Simulation summary

4H-silicon carbide, defect pair of the oxygen interstitial and the nitrogen interstitial, 4H polytype, charge 0, spin 1/2, about Cs symmetry, nucleus: N with 1 C at 1.35 Å and 2 Si at 1.72 to 1.83 Å, part of the defect and with the most spin | HSE (remark: this charge is never the stable one) | principal ¹⁴N hyperfine value (smallest in size): -5.72 MHz | principal ¹⁴N hyperfine value (middle in size): -5.85 MHz | principal ¹⁴N hyperfine value (largest in size): 54.2 MHz | core-polarization part of the isotropic ¹⁴N hyperfine coupling: -20.0 MHz
beta-silicon nitride, defect pair of phosphorus at the silicon position and carbon at the nitrogen position, charge +1, spin 1/2, on the N site with 3 Si at a mean 1.73 Å, about Cs symmetry, nucleus: N with 3 Si at 1.73 to 1.75 Å, 2.82 Å from the atom with the most spin, mean of 2 alike | HSE | principal ¹⁴N hyperfine value (smallest in size): 3.43 MHz | principal ¹⁴N hyperfine value (middle in size): 3.44 MHz | principal ¹⁴N hyperfine value (largest in size): 15.5 MHz | core-polarization part of the isotropic ¹⁴N hyperfine coupling: -3.82 MHz